| crystal | system | method | remark | binding energy of occupied level 7 (counted from the highest, with levels of like energy grouped) [eV] | binding energy of occupied level 8 (counted from the highest, with levels of like energy grouped) [eV] | binding energy of occupied level 9 (counted from the highest, with levels of like energy grouped) [eV] | binding energy of occupied level 10 (counted from the highest, with levels of like energy grouped) [eV] | binding energy of occupied level 11 (counted from the highest, with levels of like energy grouped) [eV] | binding energy of occupied level 12 (counted from the highest, with levels of like energy grouped) [eV] |
|---|---|---|---|---|---|---|---|---|---|
| gaseous TaCl5(PMe3) | name: pentachloro(trimethylphosphine)tantalum | G0W0@ωB97X-D3(BJ)//ωB97X-D3(BJ) | not checked against measurements | 13.2 | 13.6 | 14.3 | 14.5 | 15.1 | 15.7 |